According to PBEsol, tetragonal C4Nb4Ti (I4/m) has a ΔHf of -0.71 eV/atom.